1. bare Ru(0001), band of the skeletal bend at C bonded to O, two Ru and W (mixed with the skeletal bend at C bonded to O and W; skeletal bend at W bonded to five C and four Ru; the highest in wavenumber of 3 such; one mode per cell) at the reacting site before the step W(CO)5* → W(CO)4* + CO* (earlier: W(CO)6 dissociates at its bond to CO), 1.0 nm² cell: rev-vdW-DF2 (remark: not checked against measurements) infrared intensity (per cell, field normal to the surface) 19 km/mol